According to DFT-r2SCAN, the (010) surface plane of La3Ru2Cu4 (space group C2/m) (6.3 Å thick) has an electronic DOS in a window of about ±0.2 eV centered on the Fermi energy of 0.567 states/eV per atom.
At the DFT-PBEsol level, the (110) surface of TiTaNbIr (space group F-43m) (8.9 Å film) shows an electronic DOS in a window of about ±0.2 eV centered on the Fermi energy of 1.105 states/eV per atom.
According to DFT (LDA), the (11-20) surface plane of Zr4AlC2Sb (space group P-6m2) (8.3 Å thick) has an electronic DOS in a window of about ±0.2 eV centered on the Fermi energy of 0.530 states/eV per atom.
According to DFT-HSE06, the (110) surface plane of CaMgLa2 (space group P4/mmm) (14.1 Å thick) has an electronic DOS in a window of about ±0.2 eV centered on the Fermi energy of 0.670 states/eV per atom.
At the DFT-HSE06 level, the (001) surface plane of WNiSi (space group Pnma) (6.9 Å thick) shows an electronic DOS in a window of about ±0.2 eV centered on the Fermi energy of 0.370 states/eV per atom.
At the DFT-r2SCAN level, the (010) surface plane of KRuPb2O6 (space group P21/c) (12.5 Å thick) shows an electronic DOS in a window of about ±0.2 eV centered on the Fermi energy of 0.149 states/eV per atom, a spin polarization ratio near the Fermi energy of -2.18 % and a maximum local spin moment of 1.287 μ_B.
At the DFT-r2SCAN level, the (110) surface of Ti3Ni5 (space group P4/mmm) (10.8 Å film) shows an electronic DOS in a window of about ±0.2 eV centered on the Fermi energy of 0.686 states/eV per atom.
According to WC, CaBi (space group P4/mmm) has an electronic DOS in a window of about ±0.2 eV centered on the Fermi energy of 0.404 states/eV per atom and a ⟨vF⟩ of 10.11 10⁵ m/s.
At the r2SCAN+SOC level, ScTa2Ru (space group Immm) shows an electronic DOS in a window of about ±0.2 eV centered on the Fermi energy of 0.740 states/eV per atom and a ⟨vF⟩ of 3.708 10⁵ m/s.
According to DFT-PBEsol, CaAu2In2 (space group I4/mmm) has an electronic DOS in a window of about ±0.2 eV centered on the Fermi energy of 0.475 states/eV per atom.
According to DFT-HSE06, the (110) surface plane of MgRuCoSi (space group F-43m) (12.3 Å thick) has an electronic DOS in a window of about ±0.2 eV centered on the Fermi energy of 0.334 states/eV per atom.
At the DFT-HSE06 level, the (110) surface plane of Y4IrAg3 (space group P4/mmm) (7.4 Å thick) shows an electronic DOS in a window of about ±0.2 eV centered on the Fermi energy of 0.634 states/eV per atom.
At the DFT-HSE06 level, the (10-10) surface plane of Sr2Ni3 (space group P-3m1) (14.0 Å thick) shows an electronic DOS in a window of about ±0.2 eV centered on the Fermi energy of 0.598 states/eV per atom.
According to DFT-HSE06, the (010) surface plane of Ti2V3Si4 (space group P21/c) (12.8 Å thick) has an electronic DOS in a window of about ±0.2 eV centered on the Fermi energy of 0.341 states/eV per atom.
At the DFT-PBEsol level, the (101) surface plane of Y2ScIn2 (space group P4/mbm) (7.6 Å thick) shows an electronic DOS in a window of about ±0.2 eV centered on the Fermi energy of 1.335 states/eV per atom.
At the DFT-r2SCAN level, the (010) surface plane of Ni3AgSn2Bi (space group Cm) (6.3 Å thick) shows an electronic DOS in a window of about ±0.2 eV centered on the Fermi energy of 0.653 states/eV per atom.
At the optPBE-vdW level, Sc4Pt2AgZn (space group R-3m) shows an electronic DOS in a window of about ±0.2 eV centered on the Fermi energy of 0.681 states/eV per atom.
According to DFT (LDA), the (100) surface plane of LaPdNiSb2 (space group P4/nmm) (4.6 Å thick) has an electronic DOS in a window of about ±0.2 eV centered on the Fermi energy of 0.574 states/eV per atom.
At the DFT-PBEsol level, the (001) surface plane of TaNb4Se2S2 (space group C2/m) (20.8 Å thick) shows an electronic DOS in a window of about ±0.2 eV centered on the Fermi energy of 0.511 states/eV per atom.
According to TM, a sheet of Lu2PbCl2 (space group R-3m) (1 layer) has an electronic DOS in a window of about ±0.2 eV centered on the Fermi energy of 0.215 states/eV per atom.
At the rev-vdW-DF2 level, the (010) surface of HfRhAl (space group Pnma) (8.5 Å film) shows an electronic DOS in a window of about ±0.2 eV centered on the Fermi energy of 0.587 states/eV per atom.
At the DFT-r2SCAN level, the (11-20) surface plane of PdNiCu2 (space group R-3m) (5.2 Å thick) shows an electronic DOS in a window of about ±0.2 eV centered on the Fermi energy of 0.662 states/eV per atom, a spin polarization ratio near the Fermi energy of -54.72 % and a maximum local spin moment of 0.740 μ_B.
According to DFT-PBEsol, the (001) surface plane of Nb2RhAu2 (space group Immm) (14.3 Å thick) has an electronic DOS in a window of about ±0.2 eV centered on the Fermi energy of 0.963 states/eV per atom.
At the DFT (LDA) level, NaCl-type InAs shows an electronic DOS in a window of about ±0.2 eV centered on the Fermi energy of 0.594 states/eV per atom and a ⟨vF⟩ of 8.410 10⁵ m/s.